Cu2ZnHfSe4 (I-42m); optB88-vdW (remark: doubtful); hole mass (harmonic mean over directions) 1.542 m_e